DFT results

- potassium gold protactinium telluride KAuPaTe3 in Cmcm, no. 63: r2SCAN+rVV10 volume per atom 32 Å3/atom
- cesium lead niobium chloride Cs2PbNb6Cl18 in R-3, no. 148: r2SCAN+rVV10 compression modulus 27 GPa